DFT results

Compound  Space group  System  Method  Remark  Result  measured
Fe₅Pt₂PdNi₂(110) slab  #123  film thickness 5.6 Å  r2SCAN meta-GGA  -  magnetic moment 1.82 μB per atom  -
Ta₂SnO₆(010) slab  #12  film thickness 7.7 Å  HISS  -  electron affinity 2.47 eV  -
ScMoNi₆  #25  -  r2SCAN meta-GGA  -  lattice constant a 4.139 Å; lattice constant b 5.101 Å; lattice constant c 4.533 Å  -
V₂CGe(11-20) slab  #160  film thickness 4.4 Å  HSE12s  doubtful: it includes the strain energy of another functional's geometry  surface energy 2.53 J/m²  -
MgCdHg2Se4  P4mm  -  GGA-PBEsol  -  density of states within about 0.4 eV of the Fermi level 0.351 states/eV per atom  -
antifluorite Li₂O  -  Cd_Li, with 2.5% cadmium  HSE06 hybrid DFT  -  calculated widest gap near the Fermi level 4.081 eV; calculated gap between filled and empty levels 1.131 eV; net spin moment of the cell 1 μB; largest spin moment on one atom 0.126 μB  undoped Li2O (Fm-3m): band gap 8.0 eV (single crystal)
Mg₃Cd₂HgTe₆  #8  neutral Vac_Te (site 6 of 6), 36-site supercell, all Δμ = 0 relative to the elemental phases  HSE06 hybrid DFT  -  formation energy 3.50 eV  -
BaSr₃Pd  #107  -  PET-OMAD-S (machine-learned potential)  -  lowest optical phonon at the zone centre (negative if imaginary) 49.16 cm⁻¹  -
Hf₂WSi₂(101) slab  #127  film thickness 13.0 Å  r²SCAN+rVV10+SOC  -  work function 3.89 eV  -
FeIrGa  #189  neutral Oᵢ, 27-site supercell, all Δμ = 0 relative to the elemental phases  HSE06 hybrid DFT  doubtful: it includes the strain energy of another functional's geometry  formation energy 0.20 eV  -
IrWO₅  #38  -  vdW-DF-cx  -  density of states within about 0.4 eV of the Fermi level 0.281 states/eV per atom  -
In₄SbSe₃(100) slab  #139  film thickness 5.9 Å  DFT-LDA  doubtful  work function 4.68 eV  -